Crystal; Symmetry; System; Functional; Remark; Result
ZrTi2PdO; I4/mcm; N substituting for O, 1 in 6; r2SCAN meta-GGA; -; substitution energy 1.44 eV
MgV₂O₄; I4₁/amd; chromium substituting for vanadium, on 1 of 8 sublattice sites; HSE06 hybrid DFT; -; "net spin moment of the cell 1 μB; largest spin moment on one atom 2.600 μB"
YSc₂InN₄; C2/m; cadmium substituting for yttrium, on 1 of 4 sublattice sites; optB86b-vdW; -; "calculated widest gap near the Fermi level 1.176 eV; calculated gap between filled and empty levels 0.000 eV"
BaPtGe₃; I4mm; (100) surface plane, 6.8-Å-thick slab; r2SCAN meta-GGA; -; surface energy 0.78 J/m2
La₂Y₂Sn₂O; I4/mmm; neutral tin-on-yttrium antisite defect, supercell size: 35 atoms; r2SCAN meta-GGA; -; density of states within about 0.4 eV of the Fermi level 0.718 states/eV per atom
Au₂In₂SnSb; P-4m2; -; DFT-LDA; -; density of states within about 0.4 eV of the Fermi level 0.408 states/eV per atom
Au3InSnBi; R3; neutral Au vacancy, 24-atom cell, from the pure elements; HSE06 hybrid DFT; doubtful: it includes the strain energy of another functional's geometry; formation energy 0.25 eV
Li6AsSb; P-6m2; (11-20) surface, 4.5 Å film; GGA-PBEsol; -; electron affinity 2.47 eV
2H-ZnS; -; platinum substituting for zinc, on 1 of 18 sublattice sites; r2SCAN+rVV10; doubtful: it includes the strain energy of another functional's geometry; substitution energy 3.32 eV
Pd₂AgSn; P4/mmm; platinum substituting for palladium (next to 8 Pd and 4 Sn), on 1 of 16 sublattice sites; r2SCAN meta-GGA; -; "lattice constant a 3.998 Å; lattice constant c 8.453 Å; mean distance from the doped site to its 12 nearest neighbours 2.840 Å; change in volume per atom 0.062 %"
In₂Ga₃AlP₄Sb₂; Cm; -; r2SCAN meta-GGA; -; "density 4.646 g/cm³; mean distance to the nearest neighbour 2.447 Å; lattice constant a 21.32 Å; lattice constant b 4.128 Å; lattice constant c 7.169 Å; β of the conventional cell 109.3 °"
KGeF₃; P2₁/m; -; r2SCAN+SOC; -; calculated smallest direct gap 4.664 eV